[r2SCAN+rVV10 with HSE06 band edges] NbAu2(11-20) [P6/mmm]/SrS(100) [Fm-3m] Schottky contact (remark: this method failed a lab check: a barrier's change between two metals on one substrate): n-type SBH = 0.675 eV, p-type SBH = 2.74 eV
[HSE06 + spin-orbit coupling] Cd0.75Zn0.25Se/MgTe0.25Se0.75 heterojunction, coherently strained to (001)-oriented Cd0.75Zn0.25Se: conduction band offset of MgTe0.25Se0.75 with respect to Cd0.75Zn0.25Se = 1.15 eV, valence band offset of Cd0.75Zn0.25Se with respect to MgTe0.25Se0.75 = 0.233 eV, calculated band gap of Cd0.75Zn0.25Se = 1.54 eV, calculated band gap of MgTe0.25Se0.75 = 2.92 eV
[r2SCAN+rVV10 with HSE06 band edges] P42/mnm SnO2(100) on Pmc21 AlGaN2(010) [wurtzite (10-10)], fit 2: valence band offset of SnO2 with respect to AlGaN2 = -1.42 eV, conduction band offset of SnO2 with respect to AlGaN2 = -2.96 eV
[DFT (r2SCAN)] interface between Er3Si5 and Si(001): specific interface energy γi = 0.942 J/m2
[r2SCAN+rVV10] AlGaN2(010) [Pmc2_1] [wurtzite (10-10)] with a TiH2(101) [I4/mmm] overlayer (remark: this method failed a lab check: work of separation): interface separation energy = 2.31 J/m2
[r2SCAN+rVV10 with HSE06 band edges] CaSe(100) [Fm-3m]/KHoS2(10-14) [R-3m] interface (remark: 4f levels left out): valence band offset of CaSe with respect to KHoS2 = 0.644 eV, conduction band offset of CaSe with respect to KHoS2 = 0.311 eV
[r2SCAN+rVV10 with HSE06 band edges] P63/mmc MnAs(10-10) on Fm-3m NaBr(100) (remark: this method failed a lab check: a barrier's change between two metals on one substrate): n-type SBH = 2.48 eV, p-type SBH = 2.85 eV
[r2SCAN+rVV10] monolayer HfSe2 on 1T-TaSe2: unrelaxed interfacial cleavage energy = 0.260 J/m2, interlayer distance = 3.39 Å, work function Φ of the contact = 4.85 eV
[HSE06 + spin-orbit coupling] ZnSe/Zn0.9375Hg0.0625Se heterojunction, coherently strained to (001)-oriented GaAs: conduction band offset of Zn0.9375Hg0.0625Se with respect to ZnSe = -0.170 eV, valence band offset of ZnSe with respect to Zn0.9375Hg0.0625Se = -0.0750 eV, calculated band gap of ZnSe = 2.32 eV, calculated band gap of Zn0.9375Hg0.0625Se = 2.07 eV
[DFT (r2SCAN)] YHfN2F (space group P-3m1): enthalpy of formation = -2.53 eV per atom
[r2SCAN+rVV10] Mg4HgAl2Te4Se4 (space group I-4m2): magnetic moment = 0.00 μ_B/atom
[r2SCAN+rVV10 with HSE06 band edges] CaCl2(010) [Pnnm]/AgAlO2(10-10) [P6_3/mmc] interface: valence band offset of CaCl2 with respect to AgAlO2 = -0.824 eV, conduction band offset of CaCl2 with respect to AgAlO2 = 3.34 eV
[r2SCAN+rVV10 with HSE06 band edges] Ni3N(0001) [P6_322]/La2O2Te(103) [I4/mmm] Schottky contact (remark: this method failed a lab check: a barrier's change between two metals on one substrate): n-type SBH = 1.31 eV, p-type SBH = 1.31 eV
[r2SCAN+rVV10] Mg(0001)/1L-MoS2 contact: unrelaxed interfacial cleavage energy = 0.646 J/m2, interlayer distance = 2.65 Å, work function Φ of the contact = 3.95 eV, shift of the vacuum level caused by the 2D overlayer = 0.702 eV
[r2SCAN+rVV10 with HSE06 band edges] Pm-3m BaSnO3(100) on C2/c Li3TaO4(001): valence band offset of BaSnO3 with respect to Li3TaO4 = 0.377 eV, conduction band offset of BaSnO3 with respect to Li3TaO4 = -3.20 eV
[r2SCAN+rVV10 with HSE06 band edges] Co2Si(101) [Pnma]/Sr2Sn(001) [Pnma] Schottky contact (remark: this method failed a lab check: a barrier's change between two metals on one substrate): n-type SBH = 0.602 eV, p-type SBH = -0.0743 eV
[r2SCAN+rVV10] ZnP2(001) [P4_32_12] with a HfO2(100) [Pca2_1] overlayer: interface separation energy = 0.958 J/m2, shortest nearest-neighbour distance across the interface = 2.03 Å, interface dipole Δ = 0.261 eV
[r2SCAN+rVV10 with HSE06 band edges] P-4m2 AlInP2(100) [zincblende (110)] on I4/m Ba2CaWO6(001): valence band offset of AlInP2 with respect to Ba2CaWO6 = 2.33 eV, conduction band offset of AlInP2 with respect to Ba2CaWO6 = 0.269 eV
[r2SCAN+rVV10] AgBr(110) [Fm-3m] with a GaAs(110) [F-43m] overlayer, fit 2: interface separation energy = 1.03 J/m2, shortest nearest-neighbour distance across the interface = 2.48 Å, interface dipole Δ = -0.690 eV
[DFT (r2SCAN)] α-quartz silica: ρ = 2.63 g/cm³, decomposition energy (negative if stable) = -390 meV per atom, cohesive energy per atom = 6.47 eV per atom [lab value: density = 2.65 g/cm³ (β-quartz (low-temperature, trigonal), 298 K), cohesive energy = 1851 kJ/mol (quartz, 0 K)]
[r2SCAN+rVV10 with HSE06 band edges] P63/mmc Hf2S(0001) on Pnma SrCaSn(001) (remark: this method failed a lab check: a barrier's change between two metals on one substrate): n-type SBH = 0.606 eV, p-type SBH = 0.0129 eV
[DFT (r2SCAN)] Ca2BiScO6 (space group P2_1/c): ρ = 5.56 g/cm³, decomposition energy (negative if stable) = -25 meV per atom, cohesive energy per atom = 5.44 eV per atom
[DFT (r2SCAN)] Ga8As7N (space group F-43m): bulk modulus K = 77 GPa
[r2SCAN+rVV10] Hf2N2S(0001) [P-3m1] with a PbS(100) [Fm-3m] overlayer: interface separation energy = 0.676 J/m2, shortest nearest-neighbour distance across the interface = 2.63 Å, interface dipole Δ = -0.985 eV